| formula | space group | functional | shortest distance between two atoms [Å] |
|---|---|---|---|
| TaNbNi$_2$Al$_4$ | Cm, #8 | DFT (r2SCAN) | 2.605 |